Compound  Symmetry  Case  Theory  Remark  Result
AgCuNiSn  R3m  at 5 GPa  DFT (LDA)  -  N(E) within ~0.2 eV of EF 0.411 states/eV per atom
AlCuNi  F4̄3m  -  DFT-PBEsol  -  N(E) within ~0.2 eV of EF 0.539 states/eV per atom; mean Fermi speed 7.100 10⁵ m/s
Ta2NbPC2  Pm  -  DFT-r2SCAN  -  N(E) within ~0.2 eV of EF 0.521 states/eV per atom
Ir₂RuW  Pmm2  +2% uniaxial strain along [001]  DFT-PBEsol  -  N(E) within ~0.2 eV of EF 0.568 states/eV per atom; mean Fermi speed 5.115 10⁵ m/s; E_strained − E_unstrained 8.866 meV atom⁻¹; tension-positive uniaxial stress 10.36 GPa
As₂CSe₅Si  P3m1  -  DFT (LDA)  doubtful  N(E) within ~0.2 eV of EF 0.252 states/eV per atom
Nb2MoN3  P-6m2  at 4 GPa  LAK  -  N(E) within ~0.2 eV of EF 0.349 states/eV per atom
Ge₂NiRu  P4/mmm  +1.5% biaxial strain in the (001) plane  DFT-PBE  -  N(E) within ~0.2 eV of EF 0.608 states/eV per atom; E_strained − E_unstrained 3.242 meV atom⁻¹; mean in-plane stress (negative in compression) 2.750 GPa
face-centered cubic Au  -  -0.8% uniaxial strain along [001]  DFT-PBEsol  -  N(E) within ~0.2 eV of EF 0.284 states/eV per atom; mean Fermi speed 13.36 10⁵ m/s; E_strained − E_unstrained 0.096 meV atom⁻¹; tension-positive uniaxial stress -0.231 GPa
Y2PBrCl2  Pmmm  -  BLYP  -  N(E) within ~0.2 eV of EF 0.289 states/eV per atom
L12 TiPt3  Pm-3m  on the lattice of TiAl3  DFT-PBE  doubtful  N(E) within ~0.2 eV of EF 0.373 states/eV per atom
AuGaSSe  R3m  -  optB88-vdW  -  N(E) within ~0.2 eV of EF 0.192 states/eV per atom; mean Fermi speed 3.415 10⁵ m/s
EuSn3  Pm-3m  -  DFT-PBEsol  not the ground state; doubtful  N(E) within ~0.2 eV of EF 0.555 states/eV per atom; mean Fermi speed 3.574 10⁵ m/s
IrCu2Al3  Fmm2  at 3 GPa  DFT-r2SCAN  -  N(E) within ~0.2 eV of EF 0.298 states/eV per atom
CdHg₄InSr₂  R3̄m  -  vdW-DF-cx  -  N(E) within ~0.2 eV of EF 0.392 states/eV per atom
WCrSiN  Pmm2  on the lattice of WMoSiN  LDA (VWN)  -  N(E) within ~0.2 eV of EF 0.641 states/eV per atom; mean Fermi speed 2.400 10⁵ m/s; spin polarization near the Fermi level -19.85 %; largest atomic spin magnetic moment 0.355 μB
Mn₃TaZn₄  Cmmm  -  DFT-PBE  -  N(E) within ~0.2 eV of EF 0.631 states/eV per atom; spin polarization near the Fermi level -14.28 %; largest atomic spin magnetic moment 2.945 μB
FNiPSn  P4/mmm  at 4 GPa  TPSS  -  N(E) within ~0.2 eV of EF 0.933 states/eV per atom; mean Fermi speed 2.436 10⁵ m/s; spin polarization near the Fermi level -80.47 %; largest atomic spin magnetic moment 0.734 μB
Sn  Pm-3m  -  DFT (LDA)  doubtful  N(E) within ~0.2 eV of EF 0.556 states/eV per atom
CSi₃  P3m1  -  DFT (LDA)  -  N(E) within ~0.2 eV of EF 0.239 states/eV per atom; mean Fermi speed 5.550 10⁵ m/s
AuPd₅Sn₂  Amm2  -  optB88-vdW  -  N(E) within ~0.2 eV of EF 0.419 states/eV per atom
SrZrNi4P4  C2/m  -  DFT-PBEsol  -  N(E) within ~0.2 eV of EF 0.327 states/eV per atom
I₂MoN₂Ta  P6̄m2  -  DFT (LDA)  -  N(E) within ~0.2 eV of EF 0.705 states/eV per atom
IrO₄Pt  Cmmm  -  DFT-PBE  -  N(E) within ~0.2 eV of EF 0.704 states/eV per atom
WMo2  P-3m1  +1.2% uniaxial strain along [0001]  DFT-PBE  -  N(E) within ~0.2 eV of EF 0.550 states/eV per atom; mean Fermi speed 7.666 10⁵ m/s